Relaxed structures from a DFT study of Al on Si's site next to Cl on C's site in SiC (P63mc)

They can include metastable forms and reference structures, such as a clean host or a free molecule. Learned potentials proposed many of the starting structures, and made any amorphous part.

A periodic cell (AlC199ClSi199), relaxed in HSE06:
400
Lattice="15.3638 0 0 -7.6819 13.3055 0 0 0 20.1123" pbc="T T T"
Si 0 0 -0.001
Si 6.146 5.324 -0.001
Si 9.218 5.324 -0.001
Si -4.61 7.984 -0.001
Si 4.609 7.984 -0.001
Si 7.682 7.984 0
Si -6.146 10.644 0
Si 6.146 10.644 0
C 0 -0.001 1.884
C 6.145 0 1.881
C 9.218 0 1.881
C 1.538 2.66 1.883
C 4.612 2.662 1.878
C 7.682 2.662 1.882
C 10.751 2.662 1.877
C 13.826 2.66 1.883
C -3.074 5.323 1.883
C 0 5.324 1.882
C 3.073 5.323 1.883
C 6.146 5.323 1.884
C 9.218 5.323 1.884
C -4.61 7.984 1.885
C -1.54 7.986 1.877
C 1.539 7.986 1.877
C 4.609 7.984 1.885
C 7.682 7.983 1.886
C -6.146 10.644 1.886
C -3.074 10.644 1.882
C 0 10.645 1.881
C 3.074 10.644 1.882
C 6.146 10.644 1.886
C -4.609 13.302 1.879
C 4.608 13.302 1.879
Si 0 1.773 2.51
Si 3.08 1.77 2.499
Si 6.147 1.774 2.509
Si 9.217 1.774 2.509
Si 12.283 1.77 2.499
Si -1.537 4.436 2.51
Si 1.536 4.436 2.51
Si 4.61 4.435 2.51
Si 7.682 4.436 2.512
Si 10.754 4.435 2.51
Si -3.073 7.097 2.512
Si 0 7.105 2.5
Si 3.072 7.097 2.512
Si 6.145 7.097 2.514
Si 9.218 7.097 2.514
Si -4.609 9.757 2.514
Si -1.537 9.758 2.509
Si 1.537 9.758 2.509
Si 4.609 9.757 2.514
Si 7.682 9.757 2.514
Si -6.145 12.418 2.512
Si -3.072 12.417 2.509
Si 0 12.419 2.508
Si 3.071 12.417 2.509
Si 6.145 12.418 2.512
C 0 1.773 4.404
C 3.092 1.762 4.382
C 6.149 1.772 4.4
C 9.214 1.772 4.4
C 12.272 1.762 4.382
C -1.536 4.434 4.402
C 1.536 4.434 4.402
C 4.611 4.433 4.401
C 7.682 4.435 4.404
C 10.752 4.433 4.401
C -3.072 7.097 4.404
C 0 7.119 4.38
C 3.072 7.097 4.404
C 6.145 7.096 4.406
C 9.219 7.096 4.406
C -4.609 9.757 4.405
C -1.537 9.762 4.398
C 1.537 9.762 4.398
C 4.608 9.757 4.405
C 7.682 9.757 4.406
C -6.145 12.418 4.406
C -3.069 12.415 4.4
C 0 12.421 4.397
C 3.069 12.415 4.4
C 6.144 12.418 4.406
Si 0 -0.001 5.025
Si 6.148 -0.001 5.021
Si 9.216 -0.001 5.021
Si 1.566 2.644 5
Si 13.797 2.644 5
Si 4.617 2.658 5.019
Si 7.682 2.661 5.022
Si 10.746 2.658 5.019
Si 3.075 5.321 5.022
Si 6.146 5.322 5.025
Si 9.218 5.322 5.025
Si 12.289 5.321 5.022
Si 0 5.359 5.004
Si -4.608 7.983 5.029
Si -1.537 7.992 5.024
Si 1.537 7.992 5.024
Si 4.607 7.983 5.029
Si 7.682 7.982 5.027
Si -6.145 10.642 5.027
Si -3.071 10.643 5.025
Si 0 10.648 5.019
Si 3.07 10.643 5.025
Si 6.144 10.642 5.027
Si -4.602 13.299 5.02
Si 4.601 13.299 5.02
C 0 -0.001 6.919
C 6.149 -0.001 6.909
C 9.214 -0.001 6.909
C 1.629 2.605 6.871
C 13.734 2.605 6.871
C 4.63 2.658 6.909
C 7.682 2.66 6.909
C 10.733 2.658 6.909
C 3.075 5.318 6.908
C 6.146 5.322 6.912
C 9.217 5.322 6.912
C 12.288 5.318 6.908
C 0 5.429 6.869
C -4.608 7.983 6.915
C -1.544 8.001 6.908
C 1.543 8.001 6.908
C 4.607 7.983 6.915
C 7.682 7.983 6.913
C -6.145 10.642 6.914
C -3.07 10.644 6.91
C 3.07 10.644 6.91
C 6.145 10.642 6.914
C 0 10.653 6.899
C -4.596 13.287 6.91
C 4.596 13.287 6.91
Al 0 3.551 7.205
Si 1.557 0.876 7.516
Si 4.617 0.882 7.534
Si 7.682 0.886 7.538
Si 10.747 0.882 7.534
Si 13.806 0.876 7.516
Si 3.09 3.537 7.515
Si 6.154 3.549 7.536
Si 9.209 3.549 7.536
Si 12.273 3.537 7.515
Si -1.538 6.226 7.526
Si 1.538 6.226 7.526
Si 4.608 6.209 7.541
Si 7.682 6.21 7.541
Si 10.756 6.209 7.541
Si 0 8.884 7.535
Si 6.144 8.867 7.543
Si 9.219 8.867 7.543
Si -4.602 11.52 7.538
Si -1.535 11.531 7.539
Si 1.534 11.531 7.539
Si 4.601 11.52 7.538
Si 7.682 11.526 7.54
Si -3.071 8.876 7.551
Si 3.07 8.876 7.551
C 1.551 0.85 9.428
C 13.813 0.85 9.428
C 4.615 0.884 9.433
C 7.682 0.889 9.433
C 10.749 0.884 9.433
C 3.101 3.545 9.429
C 12.263 3.545 9.429
C 6.156 3.552 9.431
C 9.207 3.552 9.431
C -1.592 6.226 9.406
C 1.592 6.226 9.406
C 4.613 6.207 9.434
C 7.682 6.209 9.433
C 10.751 6.207 9.434
C -3.071 8.88 9.44
C 0 8.912 9.415
C 3.071 8.88 9.44
C 6.145 8.866 9.434
C 9.218 8.866 9.434
C -4.606 11.517 9.432
C -1.539 11.538 9.433
C 1.538 11.538 9.433
C 4.605 11.517 9.432
C 7.682 11.525 9.434
Cl 0 3.557 9.493
Si 4.649 2.653 10.061
Si 7.682 2.66 10.057
Si 10.714 2.653 10.061
Si -3.078 5.334 10.06
Si 3.077 5.334 10.06
Si 6.147 5.328 10.057
Si 9.216 5.328 10.057
Si -4.6 7.987 10.056
Si -1.504 7.997 10.087
Si 1.504 7.997 10.087
Si 4.6 7.987 10.056
Si 7.682 7.982 10.055
Si -3.068 10.638 10.058
Si 3.067 10.638 10.058
Si 6.143 10.635 10.056
Si 9.221 10.635 10.056
Si 0 10.657 10.054
Si -4.578 13.266 10.06
Si -1.53 13.301 10.057
Si 1.53 13.301 10.057
Si 4.578 13.266 10.06
Si 7.682 13.284 10.064
Si 1.827 2.485 10.173
Si 13.536 2.485 10.173
Si 0 6.009 10.31
C 6.147 0.002 11.944
C 9.216 0.002 11.944
C 4.618 2.66 11.947
C 7.682 2.662 11.943
C 10.746 2.66 11.947
C -3.072 5.323 11.944
C 3.071 5.323 11.944
C 6.146 5.322 11.942
C 9.217 5.322 11.942
C 4.615 7.982 11.942
C 7.682 7.982 11.941
C 10.749 7.982 11.942
C -6.145 10.642 11.942
C 0 10.648 11.945
C 6.145 10.642 11.942
C -3.075 10.653 11.944
C 3.075 10.653 11.944
C -4.603 13.3 11.946
C 4.603 13.3 11.946
C 7.682 13.3 11.943
C 1.556 2.644 11.968
C 13.807 2.644 11.968
C 0 5.292 12.01
C -1.573 8.015 11.972
C 1.572 8.015 11.972
Si 0 7.133 12.525
Si 0 1.759 12.58
Si 3.106 1.754 12.601
Si 6.153 1.772 12.577
Si 9.211 1.772 12.577
Si 12.258 1.754 12.601
Si -1.54 4.44 12.584
Si 1.54 4.44 12.584
Si 4.612 4.439 12.574
Si 7.682 4.437 12.572
Si 10.752 4.439 12.574
Si -3.078 7.11 12.58
Si 3.077 7.11 12.58
Si 6.146 7.098 12.569
Si 9.217 7.098 12.569
Si -4.604 9.755 12.571
Si -1.545 9.768 12.584
Si 1.545 9.768 12.584
Si 4.604 9.755 12.571
Si 7.682 9.755 12.571
Si -6.141 12.409 12.575
Si -3.066 12.414 12.576
Si 0 12.417 12.573
Si 3.066 12.414 12.576
Si 6.141 12.409 12.575
C 0 1.775 14.462
C 3.078 1.771 14.477
C 6.147 1.775 14.466
C 9.217 1.775 14.466
C 12.286 1.771 14.477
C -1.542 4.433 14.469
C 1.541 4.433 14.469
C 4.61 4.435 14.464
C 7.682 4.436 14.463
C 10.753 4.435 14.464
C -3.075 7.095 14.47
C 0 7.111 14.457
C 3.074 7.095 14.47
C 6.146 7.097 14.462
C 9.218 7.097 14.462
C -4.608 9.758 14.463
C -1.536 9.767 14.473
C 1.535 9.767 14.473
C 4.608 9.758 14.463
C 7.682 9.758 14.462
C -6.145 12.419 14.464
C -3.072 12.42 14.466
C 0 12.422 14.466
C 3.072 12.42 14.466
C 6.145 12.419 14.464
Si 6.147 0 15.087
Si 9.217 0 15.087
Si -1.538 2.664 15.09
Si 1.538 2.664 15.09
Si 4.615 2.664 15.091
Si 7.682 2.663 15.087
Si 10.749 2.664 15.091
Si -3.076 5.324 15.089
Si 0 5.337 15.074
Si 3.075 5.324 15.089
Si 6.146 5.324 15.084
Si 9.217 5.324 15.084
Si -4.609 7.983 15.085
Si -1.531 7.986 15.082
Si 1.531 7.986 15.082
Si 4.608 7.983 15.085
Si 7.682 7.983 15.084
Si -6.145 10.642 15.084
Si -3.072 10.645 15.088
Si 0 10.649 15.091
Si 3.071 10.645 15.088
Si 6.144 10.642 15.084
Si -4.607 13.3 15.092
Si 4.606 13.3 15.092
Si 7.682 13.303 15.086
C 0 0 16.97
C 3.072 -0.001 16.974
C 6.145 0.001 16.972
C 9.218 0.001 16.972
C 12.291 -0.001 16.974
C -1.536 2.661 16.971
C 1.536 2.661 16.971
C 4.61 2.662 16.973
C 7.682 2.662 16.971
C 10.754 2.662 16.973
C -3.074 5.322 16.973
C 0 5.324 16.965
C 3.074 5.322 16.973
C 6.146 5.323 16.97
C 9.218 5.323 16.97
C -4.611 7.984 16.971
C -1.538 7.986 16.971
C 1.538 7.986 16.971
C 4.61 7.984 16.971
C 7.682 7.984 16.97
C -6.146 10.645 16.97
C -3.074 10.646 16.972
C 0 10.647 16.975
C 3.074 10.646 16.972
C 6.146 10.645 16.97
Si 1.536 0.887 17.6
Si 4.61 0.887 17.6
Si 7.682 0.888 17.599
Si 10.754 0.887 17.6
Si 13.828 0.887 17.6
Si 3.073 3.55 17.6
Si 12.291 3.55 17.6
Si 0 3.552 17.597
Si 6.146 3.551 17.599
Si 9.217 3.551 17.599
Si -1.536 6.212 17.596
Si 1.535 6.212 17.596
Si 4.609 6.211 17.6
Si 7.682 6.211 17.598
Si 10.754 6.211 17.6
Si -3.073 8.871 17.598
Si 0 8.871 17.598
Si 3.073 8.871 17.598
Si 6.146 8.87 17.599
Si 9.218 8.87 17.599
Si -4.61 11.53 17.6
Si -1.537 11.532 17.6
Si 1.537 11.532 17.6
Si 4.609 11.53 17.6
Si 7.682 11.531 17.599
C 1.536 0.887 19.49
C 4.609 0.887 19.489
C 7.682 0.888 19.49
C 10.755 0.887 19.489
C 13.828 0.887 19.49
C 0 3.549 19.488
C 3.072 3.548 19.49
C 6.146 3.55 19.489
C 9.217 3.55 19.489
C 12.291 3.548 19.49
C -1.537 6.21 19.488
C 1.536 6.21 19.488
C 4.61 6.21 19.49
C 7.682 6.21 19.49
C 10.754 6.21 19.49
C -3.075 8.871 19.489
C 0 8.871 19.489
C 3.074 8.871 19.489
C 6.146 8.871 19.491
C 9.217 8.871 19.491
C -4.611 11.53 19.49
C -1.538 11.532 19.49
C 1.537 11.532 19.49
C 4.61 11.53 19.49
C 7.682 11.531 19.49
Si 6.145 0 20.109
Si 9.218 0 20.109
Si -1.536 2.662 20.11
Si 1.536 2.662 20.11
Si 4.61 2.662 20.107
Si 7.682 2.662 20.11
Si 10.753 2.662 20.107
Si -3.073 5.323 20.11
Si 0 5.324 20.109
Si 3.072 5.323 20.11
Si -1.538 7.985 20.107
Si 1.538 7.985 20.107
Si -3.074 10.644 20.11
Si 0 10.644 20.109
Si 3.073 10.644 20.11
Si -4.61 13.304 20.108
Si 4.609 13.304 20.108

A periodic cell (AlC199ClSi199, charge +2), relaxed in DD-r2SCAN (15.1% exact exchange):
400
Lattice="15.3472 0 0 -7.6736 13.291 0 0 0 20.0951" pbc="T T T"
Si -0.001 0 0.003
Si 3.069 0 0.004
Si 6.139 0 0.003
Si 9.209 0 0.002
Si 12.276 0 0.002
Si -1.537 2.66 0.004
Si 1.535 2.659 0.003
Si 4.603 2.659 0.003
Si 7.675 2.66 0.004
Si 10.742 2.659 0.003
Si -3.07 5.317 0.003
Si -0.001 5.318 0.002
Si 3.069 5.32 0.001
Si 6.139 5.318 0.002
Si 9.208 5.317 0.003
Si -4.605 7.973 0.004
Si -1.534 7.974 0.002
Si 1.535 7.975 0.001
Si 4.603 7.975 0.001
Si 7.672 7.974 0.002
Si -6.14 10.633 0.003
Si -3.069 10.633 0.003
Si 0.002 10.632 0.001
Si 3.069 10.633 0.001
Si 6.136 10.632 0.001
C 0.001 0 1.885
C 3.069 0 1.885
C 6.137 0 1.885
C 9.208 0.001 1.882
C 12.276 0.001 1.882
C -1.536 2.659 1.884
C 1.535 2.658 1.885
C 4.603 2.658 1.885
C 7.674 2.659 1.884
C 10.742 2.659 1.884
C -3.07 5.317 1.884
C -0.001 5.317 1.882
C 3.069 5.318 1.88
C 6.139 5.317 1.882
C 9.208 5.317 1.884
C -4.605 7.974 1.884
C -1.535 7.974 1.882
C 1.534 7.975 1.882
C 4.604 7.975 1.882
C 7.673 7.974 1.882
C -6.139 10.634 1.885
C -3.07 10.634 1.885
C 0.001 10.633 1.88
C 3.069 10.633 1.882
C 6.137 10.633 1.88
Si -0.002 1.774 2.509
Si 3.069 1.77 2.514
Si 6.14 1.774 2.509
Si 9.208 1.773 2.511
Si 12.276 1.773 2.511
Si -1.536 4.431 2.511
Si 1.534 4.434 2.507
Si 4.604 4.434 2.507
Si 7.673 4.431 2.511
Si 10.742 4.431 2.512
Si -3.07 7.088 2.511
Si 0 7.089 2.51
Si 3.069 7.09 2.509
Si 6.138 7.089 2.51
Si 9.207 7.088 2.511
Si -4.605 9.745 2.509
Si -1.533 9.746 2.507
Si 1.535 9.747 2.509
Si 4.603 9.747 2.509
Si 7.671 9.746 2.507
Si -6.138 12.406 2.514
Si -3.072 12.406 2.514
Si 0.002 12.404 2.507
Si 3.069 12.405 2.51
Si 6.136 12.404 2.507
C -0.002 1.773 4.398
C 3.069 1.77 4.41
C 6.14 1.773 4.398
C 9.208 1.772 4.401
C 12.277 1.772 4.401
C -1.535 4.431 4.401
C 1.534 4.435 4.394
C 4.603 4.435 4.394
C 7.673 4.431 4.401
C 10.742 4.431 4.402
C -3.07 7.089 4.401
C 0 7.09 4.399
C 3.069 7.09 4.399
C 6.137 7.09 4.399
C 9.207 7.089 4.401
C -4.605 9.745 4.398
C -1.531 9.745 4.394
C 1.536 9.746 4.399
C 4.602 9.746 4.399
C 7.669 9.745 4.394
C -6.137 12.407 4.41
C -3.072 12.407 4.41
C 0.003 12.403 4.394
C 3.069 12.404 4.399
C 6.134 12.403 4.394
Si 3.069 0 5.039
Si 6.147 -0.001 5.008
Si 9.21 0 5.016
Si 12.275 0 5.016
Si 15.338 -0.001 5.007
Si -1.537 2.66 5.019
Si 1.531 2.667 5.008
Si 4.607 2.667 5.007
Si 7.675 2.66 5.019
Si 10.742 2.659 5.02
Si -3.07 5.317 5.02
Si -0.001 5.319 5.016
Si 3.069 5.32 5.015
Si 6.139 5.319 5.016
Si 9.208 5.317 5.02
Si -4.605 7.973 5.019
Si -1.534 7.974 5.016
Si 1.535 7.975 5.018
Si 4.603 7.975 5.018
Si 7.671 7.974 5.016
Si -3.064 10.626 5.007
Si 0.002 10.632 5.015
Si 3.069 10.633 5.018
Si 6.135 10.632 5.015
Si 9.202 10.626 5.007
C -1.537 2.659 6.906
C 1.529 2.677 6.887
C 4.609 2.677 6.887
C 7.675 2.659 6.906
C 10.742 2.659 6.906
C -3.07 5.317 6.906
C -0.001 5.321 6.902
C 3.069 5.32 6.902
C 6.139 5.321 6.902
C 9.208 5.317 6.906
C -4.605 7.973 6.906
C -1.532 7.972 6.902
C 1.535 7.976 6.904
C 4.603 7.976 6.904
C 7.669 7.972 6.902
C -3.057 10.619 6.887
C 0.003 10.631 6.902
C 3.069 10.632 6.904
C 6.135 10.631 6.902
C 9.194 10.619 6.887
C -1.517 13.287 6.887
C 1.539 13.29 6.902
C 4.599 13.29 6.902
C 7.654 13.287 6.887
C 3.069 0 6.971
Si 1.473 0.922 7.502
Si 4.665 0.922 7.502
Si 7.686 0.887 7.528
Si 10.742 0.887 7.529
Si 13.799 0.887 7.528
Si 9.21 3.546 7.532
Si 12.275 3.546 7.532
Si -0.008 3.556 7.528
Si 3.069 3.551 7.519
Si 6.146 3.556 7.528
Si -1.536 6.203 7.528
Si 1.534 6.206 7.528
Si 4.604 6.206 7.528
Si 7.673 6.203 7.528
Si 10.742 6.201 7.532
Si -3.064 8.849 7.528
Si 9.202 8.849 7.528
Si 0.002 8.859 7.528
Si 3.069 8.861 7.53
Si 6.136 8.859 7.528
Si -4.605 11.449 7.502
Si -1.53 11.516 7.519
Si 1.537 11.518 7.528
Si 4.601 11.518 7.528
Si 7.667 11.516 7.519
C 7.696 0.885 9.425
C 10.742 0.888 9.421
C 13.789 0.885 9.425
C 1.423 0.951 9.377
C 4.715 0.951 9.377
C 3.069 3.547 9.418
C 9.209 3.545 9.425
C 12.276 3.546 9.425
C -0.011 3.565 9.425
C 6.149 3.565 9.425
C -1.537 6.202 9.421
C 1.534 6.205 9.424
C 4.604 6.205 9.423
C 7.674 6.202 9.421
C 10.743 6.201 9.425
C -3.058 8.842 9.425
C 9.195 8.842 9.425
C 0.001 8.86 9.424
C 3.069 8.861 9.424
C 6.137 8.86 9.423
C -4.605 11.39 9.377
C -1.533 11.518 9.418
C 1.536 11.519 9.424
C 4.601 11.519 9.423
C 7.671 11.518 9.418
Al 3.069 0 9.466
Si 6.161 0.004 10.012
Si 9.22 0 10.037
Si 12.265 0 10.037
Si 15.324 0.004 10.012
Si 1.52 2.676 10.012
Si 4.618 2.676 10.012
Si 7.677 2.661 10.039
Si 10.742 2.659 10.041
Si 13.808 2.661 10.039
Si -3.071 5.316 10.041
Si -0.006 5.327 10.037
Si 3.069 5.323 10.036
Si 6.144 5.327 10.037
Si 9.208 5.316 10.041
Si -1.529 7.965 10.037
Si 1.536 7.976 10.041
Si 4.602 7.976 10.041
Si 7.667 7.965 10.037
Si 10.743 7.97 10.039
Si -3.062 10.612 10.012
Si 0.005 10.63 10.036
Si 3.069 10.631 10.041
Si 6.133 10.63 10.036
Si 9.2 10.612 10.012
Cl 3.069 0 11.865
C 6.167 0.004 11.925
C 9.221 0.005 11.927
C 12.264 0.005 11.927
C 15.318 0.004 11.925
C -1.534 2.658 11.93
C 1.517 2.681 11.925
C 4.621 2.681 11.925
C 7.671 2.658 11.93
C 10.742 2.66 11.929
C -0.011 5.326 11.927
C 3.069 5.322 11.93
C 6.149 5.326 11.926
C 9.209 5.316 11.929
C 12.276 5.316 11.929
C -4.605 7.977 11.93
C -1.533 7.961 11.926
C 1.534 7.975 11.93
C 4.604 7.975 11.93
C 7.67 7.961 11.926
C -3.059 10.607 11.924
C 0.004 10.631 11.93
C 3.069 10.634 11.93
C 6.134 10.631 11.93
C 9.197 10.607 11.925
Si -0.016 1.782 12.579
Si 6.154 1.782 12.579
Si 9.213 1.776 12.561
Si 12.272 1.776 12.561
Si -1.541 4.433 12.561
Si 7.679 4.433 12.561
Si 10.742 4.431 12.559
Si 1.514 4.479 12.562
Si 4.624 4.479 12.562
Si -3.071 7.082 12.561
Si 0.002 7.09 12.562
Si 3.069 7.098 12.56
Si 6.136 7.09 12.562
Si 9.208 7.082 12.561
Si -4.605 9.729 12.579
Si -1.504 9.705 12.562
Si 1.542 9.743 12.56
Si 4.596 9.743 12.56
Si 7.642 9.705 12.562
Si 0.051 12.399 12.562
Si 3.069 12.403 12.562
Si 6.086 12.399 12.562
Si 3.069 2.12 12.67
Si -6.44 12.232 12.67
Si -2.769 12.232 12.67
C 10.742 4.431 14.449
C 3.069 7.09 14.449
C 1.535 9.746 14.449
C 4.602 9.746 14.449
C -0.002 1.773 14.46
C 3.069 1.793 14.463
C 6.139 1.773 14.46
C 9.209 1.772 14.45
C 12.276 1.772 14.45
C -1.536 4.431 14.45
C 1.532 4.436 14.451
C 4.606 4.436 14.451
C 7.673 4.431 14.45
C -3.07 7.088 14.45
C 0 7.089 14.45
C 6.138 7.089 14.45
C 9.207 7.088 14.45
C -4.605 9.746 14.46
C -1.532 9.743 14.451
C 7.67 9.742 14.451
C -6.157 12.395 14.463
C -3.052 12.395 14.463
C 0.005 12.405 14.451
C 3.069 12.405 14.451
C 6.133 12.405 14.451
Si 3.069 0 15.067
Si 6.168 0.012 15.101
Si 9.216 0.004 15.079
Si 12.269 0.004 15.079
Si 15.317 0.012 15.101
Si 1.509 2.678 15.101
Si 4.628 2.678 15.101
Si 7.684 2.665 15.08
Si 10.742 2.661 15.075
Si 13.801 2.665 15.08
Si -0.007 5.322 15.079
Si 3.069 5.326 15.08
Si 6.145 5.322 15.079
Si 9.21 5.315 15.075
Si 12.275 5.315 15.075
Si -1.534 7.966 15.079
Si 1.535 7.975 15.076
Si 4.603 7.975 15.076
Si 7.672 7.966 15.079
Si 10.742 7.962 15.08
Si -3.066 10.602 15.101
Si 0.007 10.629 15.08
Si 3.069 10.632 15.076
Si 6.131 10.629 15.08
Si 9.203 10.602 15.101
C 3.069 0 16.937
C 6.141 0 16.964
C 9.208 0.001 16.957
C 12.277 0.001 16.957
C 15.344 0 16.965
C -1.536 2.659 16.958
C 1.533 2.661 16.964
C 4.605 2.661 16.964
C 7.674 2.659 16.958
C 10.742 2.659 16.956
C -3.07 5.317 16.956
C -0.001 5.317 16.957
C 3.069 5.318 16.956
C 6.139 5.317 16.957
C 9.208 5.317 16.956
C -4.605 7.974 16.958
C -1.535 7.974 16.957
C 1.534 7.975 16.955
C 4.603 7.975 16.955
C 7.673 7.974 16.957
C -3.068 10.631 16.964
C 0 10.633 16.956
C 3.069 10.633 16.955
C 6.138 10.633 16.956
C 9.206 10.631 16.964
Si 1.532 0.888 17.59
Si 4.606 0.888 17.59
Si 7.68 0.89 17.594
Si 10.742 0.888 17.589
Si 13.805 0.89 17.594
Si -0.007 3.549 17.594
Si 6.144 3.549 17.594
Si 9.21 3.546 17.589
Si 12.275 3.546 17.589
Si 3.069 3.551 17.594
Si -1.537 6.202 17.589
Si 1.533 6.205 17.588
Si 4.605 6.205 17.588
Si 7.675 6.202 17.589
Si 10.742 6.2 17.589
Si -3.069 8.854 17.594
Si 0.001 8.859 17.588
Si 3.069 8.861 17.587
Si 6.137 8.859 17.588
Si 9.207 8.854 17.594
Si -4.605 11.516 17.59
Si -1.529 11.516 17.594
Si 1.537 11.519 17.588
Si 4.601 11.519 17.588
Si 7.667 11.516 17.594
C 1.536 0.885 19.473
C 4.602 0.885 19.473
C 7.673 0.887 19.477
C 10.742 0.887 19.474
C 13.812 0.887 19.477
C -0.001 3.544 19.477
C 3.069 3.545 19.476
C 6.139 3.544 19.477
C 9.208 3.545 19.475
C 12.277 3.545 19.475
C -1.536 6.202 19.474
C 1.534 6.203 19.473
C 4.604 6.203 19.473
C 7.674 6.203 19.474
C 10.742 6.202 19.475
C -3.07 8.861 19.477
C -0.001 8.861 19.473
C 3.069 8.861 19.473
C 6.138 8.861 19.473
C 9.208 8.861 19.477
C -4.605 11.522 19.472
C -1.535 11.519 19.476
C 1.535 11.52 19.473
C 4.603 11.52 19.473
C 7.672 11.519 19.476
